Simulation summary

LAK with a full core hole on r2SCAN geometries run on In₂O₃ (amorphous), O atom (neighbours In at 2.13 Å (which has 6 O), In at 2.15 Å (5 O), In at 2.18 Å (6 O), In at 2.43 Å (5 O); 3.04 Å from the defect) at an O vacancy (charge +2; the missing O was bonded to 3 In; nearest metals In at 2.1 Å, In at 2.5 Å, In at 3.3 Å, In at 3.4 Å and In at 3.5 Å) (remark: such values missed their lab check; a learned potential made the glass; includes a lasting rearrangement of the glass) finished: O K-edge absorption onset shift relative to the same atom without the defect = -0.68 eV, O K-edge absorption centroid shift relative to the same atom without the defect = -0.03 eV
HSE06 on r2SCAN+rVV10 geometries run on zinc blende Al0.67Sc0.33N with Y on 4.17% of the cation sites, stress-free, one quasi-random Al30Sc16Y2N48 cell (remark: not checked against measurements) finished: E_VBM − E_VBM(wurtzite), aligned at the anions = -0.01 eV, ΔCBM vs. wurtzite, anion alignment = -0.67 eV
RPBE//r2SCAN+rVV10 run on hydrogen-terminated Si(001)-2×1 surface, in-plane strain −3.0% (positive = tensile), reaction Ge2H6(g) + H* → GeH3* + GeH4(g) (exchange with a surface group; the two bonds swap partners) at a surface Si atom, 2.22 nm² surface cell (remark: not checked against measurements) finished: reactant adsorption energy (negative if bound) = 0.42 eV, energy of the separated products relative to the separated reactants = 0.07 eV, reaction energy from separated reactants to adsorbed products, before desorption = 0.23 eV, energy required to desorb the gaseous product = -0.16 eV
PBE0-D3(BJ)/SMD//B3LYP-D4 with no outer waters run on aqueous conversion of [WO(C2H2O3)(OH)2(H2O)] (distorted octahedral, singlet, ligand bound by 1 alcohol O and 1 carboxyl O) to [WO2(C2H3O3)(OH)(H2O)] (octahedral, singlet, ligand bound by 1 alcohol OH and 1 carboxyl O, protonated at coordinated alcohol O), balanced by liquid water; ligand, in any protonation state: glycolate (remark: not checked against measurements) finished: ΔG°(25 °C) = 14.4 kJ mol⁻¹
ωB97M(2)//PBE0-D3(BJ) run on gas-phase reaction TiF(NMe2)3 → TiF(NMe2)2 + NMe2 (remark: not checked against measurements) finished: bond dissociation enthalpy at 298 K = 335.7 kJ mol⁻¹
HSE06-D3(BJ)//r2SCAN+rVV10 run on α-quartz SiO2(10-10) with 7.6 vicinal silanols per nm², etch step (*O)3Si(OH) + HF(g) → (*O)3SiF + H2O(g) (HF replacing OH, with a neighbouring group of the surface as the proton's relay), 1.31 nm² cell (remark: not checked against measurements) finished: E_ads of the reactant (negative if bound) = -0.64 eV, ΔE_rxn with reactants and products at infinite separation = 0.01 eV, reaction energy from separated reactants to adsorbed products = -0.34 eV, E_des of the gaseous product = 0.34 eV
RPBE run on aluminum at the (10-11)[1-210] symmetric tilt grain boundary in hcp ruthenium, 1 solute atom per 0.66 nm² (remark: the same calculation in r2SCAN missed its lab check) finished: lowest segregation energy, referenced to a substitutional site in bulk Ru (negative values favour segregation) = -0.46 eV
r²SCAN run on Al atom dissolved interstitially in amorphous Si₄O₅N₂, in charge state +1, mean value across supercells (remark: a learned potential made the glass) finished: QTAIM charge of Al at the start of migration = 2.57 e, total spin moment at the initial state (IS) of the hop = 0 Bohr magnetons, distance from Al to its nearest atom at the start of migration = 1.77 Å, strain energy of the glass in the initial state of migration = 8.13 eV